Simulation summary

| formula | symmetry | system | method | Ir quadrupole splitting [mm/s] | electric field gradient Vzz at Ir [×10²¹ V/m²] | quadrupole asymmetry parameter for iridium |
|---|---|---|---|---|---|---|
| MnRhIrAl | F-43m | 193Ir Mössbauer spectrum | r2SCAN | 0.20 | 1.30 | 0.00 |